DFT results

r2SCAN with independent particles and G0W0's gap run on LiBO2 (space group I-42d), gap: G0W0, wavelength: 589, thickness: 500 finished: ion-clamped dielectric constant within the independent-particle approximation (IPA) = 2.57
r2SCAN with independent particles and HSE06's gap run on AgLiF4 (space group C2/m), gap: HSE06, wavelength: 589, thickness: 500 finished: ion-clamped dielectric constant within the independent-particle approximation (IPA) = 3.10